Calculations on Mn at the symmetric [1-100] tilt grain boundary with (11-22) boundary plane in hcp Ru (1 solute atom per 0.95 nm²) with r2SCAN (remark: not checked against measurements; the host has moments that may be an artifact) yield a free-surface segregation energy from a substitutional site in bulk Ru (negative if bound) (solute at its most stable site on either fracture surface) of -0.92 eV.